Simulation summary

An O atom (bonded to 2 In and 1 Ga at 1.83 to 2.18 Å) in amorphous In-Ga-Zn oxide (In:Ga:Zn = 3:2:1) (defect-free, quenched sample 3) was studied in r2SCAN with semicore states (remark: such values missed their lab check; a learned potential made the glass), where its C_Q (e²qQ/h) of ¹⁷O equals 4.45 MHz.
An O atom (bonded to 2 In and 2 Zn; 3.65 Å from the defect) at interstitial H (charge -1; as a hydroxyl; nearest metals Zn at 2.4 Å, Zn at 2.5 Å, In at 2.9 Å, Zn at 3.0 Å and In at 3.1 Å) in amorphous In-Zn oxide (In:Zn = 1:2) was studied in HSE06 on r2SCAN geometries (remark: such values missed their lab check; a learned potential made the glass; it may ionize in a larger cell; metals trap two of the electrons, and in HSE06 such forms are almost never as stable as charge +1; includes a lasting rearrangement of the glass), where its C_Q (e²qQ/h) of ¹⁷O equals -4.24 MHz.
An O atom (bonded to 2 In and 2 Zn at 1.99 to 2.27 Å) in a-InZnO (In:Zn = 1:3) (sample 6, generated by quenching, no defect introduced) was studied in r2SCAN with semicore states (remark: such values missed their lab check; a learned potential made the glass), where its C_Q (e²qQ/h) of ¹⁷O equals 2.43 MHz.
Within r2SCAN with semicore states, an O atom (bonded to 1 In, 2 Ga and 1 Zn at 1.84 to 2.19 Å) in In-Ga-Zn oxide (amorphous, 1:3:6 metal atomic ratio) (sample 6, generated by quenching, no defect introduced) (remark: such values missed their lab check; a learned potential made the glass) is found to have a C_Q (e²qQ/h) of ¹⁷O of 2.78 MHz.